DFT results

Q: What does r2SCAN+rVV10 with HSE06 band edges give for Fm-3m YH2(111) on Pmn21 Cu2CdSiS4(010) (remark: this method failed a lab check: a barrier's change between two metals on one substrate)?
A: The electron injection barrier is 0.00894 eV and the hole injection barrier is 2.35 eV.

Q: What does r2SCAN+rVV10 with HSE06 band edges give for Ag₂BaSnSe₄ (010) [I222] covered by C (0001) [P6₃/mmc] (remark: this method failed a lab check: a barrier's change between two metals on one substrate)?
A: The electron injection barrier is 0.129 eV and the hole injection barrier is 0.744 eV.